Simulation summary

B3LYP gives LiAlSi in F-43m a calculated band gap of 1.51 eV. DFT-HSE06 gives Cd₂Zn₃S₃Se₂ in Imm2 (+3% biaxial strain in the (010) plane, other dimensions held) a calculated smallest direct gap of 2.006 eV. DFT-r2SCAN gives NiSiO₃ in R3c a volume of 8.4 Å³/atom. DFT-HSE06 gives Ni7Cu in Fm-3m a volume of 11.1 Å³/atom. DFT-r2SCAN predicts that Na₂SnGeCl₆ in R3 (-1.5% uniaxial strain along [1-100]) has an energy relative to the unstrained cell of 0.184 meV/atom and a uniaxial stress, positive in tension of -0.129 GPa. DFT (LDA) gives Al₅P₂AsN₂ in I-4m2 (at 1.5 GPa) a static dielectric constant of 12.4. PET-OMat-S (machine-learned potential) gives Pd₅InP in P4/mmm a volume of 15.9 Å³/atom. DFT-PBEsol gives RuNi₃Al₄ in Im-3m a lowest optical phonon at the zone centre (negative if imaginary) of 116.4 cm⁻¹, an electron-phonon coupling constant λ of 0.256 and an electrons' mean free path at 300 K of 9.353 nm.